We ran MGGAC on MoWN2 (P-6m2) (4 + 4 superlattice) and found that its electronic DOS in a window of about ±0.4 eV centered on the Fermi energy is 0.565 states/eV per atom.
We ran GGA-PBEsol on Cu5Sn (R32) and found that its electronic DOS in a window of about ±0.4 eV centered on the Fermi energy is 0.291 states/eV per atom.
We ran WC on hexagonal Au (gold) (P6/mmm) and found that its electronic DOS in a window of about ±0.4 eV centered on the Fermi energy is 0.276 states/eV per atom.
We ran WC on tetragonal Hf₂TaNbCr₈ intermetallic (P4̄m2) ((1,1) superlattice) and found that its electronic DOS in a window of about ±0.4 eV centered on the Fermi energy is 0.777 states/eV per atom.
We ran rVV10 on tetragonal MoCoIr₂ intermetallic (P4/mmm) and found that its electronic DOS in a window of about ±0.4 eV centered on the Fermi energy is 0.988 states/eV per atom.
We ran vdW-DF-cx on VS2 (P-3m1) and found that its electronic DOS in a window of about ±0.4 eV centered on the Fermi energy is 0.610 states/eV per atom.
We ran HSE06 on tetragonal Ta₄MoWFe₂ intermetallic (P4/mmm) ((1,1) superlattice) and found that its electronic DOS in a window of about ±0.4 eV centered on the Fermi energy is 0.546 states/eV per atom, its spin polarization near the Fermi level is 14.27 % and its maximum site-projected spin moment is 2.343 μ_B.
When orthorhombic Ba₂Sr₂Hg₃Ga intermetallic (Pmm2) ((1,1) superlattice) is calculated with r²SCAN+D3(BJ)-ATM, the electronic DOS in a window of about ±0.4 eV centered on the Fermi energy is 0.785 states/eV per atom.